Calculated properties

Compound  Case  Method  Remark  Germanium-73 hyperfine tensor eigenvalue closest to zero [MHz]  Germanium-73 hyperfine tensor eigenvalue with the middle absolute value [MHz]  Largest-magnitude principal value of the ⁷³Ge hyperfine tensor [MHz]
diamond-cubic germanium  Ga–N defect pair (GaGe–NGe), at the measured lattice, charge -1, spin 1/2, about C3v symmetry, nucleus: Ge with 4 Ge at 2.45 to 2.46 Å, 8.27 Å from the atom with the most spin, mean of 6 alike  HSE06  the cell is far too small for this state; sensitive to the k-mesh; the isotropic part lacks core polarization  -12.3  -12.5  -13.2